SCAN gives CaLiP [P-62m] (remark: doubtful: it includes the strain energy of another functional's geometry) a formation energy per atom of -1.18 eV atom⁻¹.